{"formula": "high tridymite (silicon(IV) oxide)", "case": "+2.4% biaxial strain in the (0001) plane, other dimensions held", "xc": "DFT (PBEsol)", "remark": "doubtful", "hole mass (harmonic mean over directions) [m_e]": 1.516}
{"formula": "TiMn2", "sg": "P63/mmc", "case": "+2% biaxial strain in the (0001) plane, other dimensions held", "xc": "DFT (PBEsol)", "density of states within about 0.4 eV of the Fermi level [states/eV per atom]": 1.352, "mean in-plane stress, positive in tension [GPa]": 9.833}